Computed values

HSE06+D3 gives an isolated sheet of Te<sub>2</sub>As<sub>2</sub>Se [R-3m, rhombohedral] (3L) a calculated VBM–CBM gap of 0.9 eV. When bulk Te2As2Se (amorphous) is measured, the optical gap is 0.89 eV (optical absorption edge).